First-principles data

Within MACE-MPA-0+D3(BJ) (machine-learned potential), an O atom occupying a N lattice site (O<sub>N</sub>) in Sr<sub>2</sub>NBr in R-3m, #166 (1 in 7) is found to have a substitution energy of -3.3 eV.